Computed values

| Crystal | Symmetry | Case | Theory | Result |
|---|---|---|---|---|
| Cs2RbRhCl6 | Fm-3m | +3% shear strain between [110] and [001] | WC | energy difference ΔE with respect to the unstrained lattice 0.163 meV/atom; stress in shear 0.063 GPa |
| CoTa4Si | I422, no. 97 | uniaxially strained by +0.8% along [110] | DFT-HSE06 | computed bandgap energy 0.00 eV |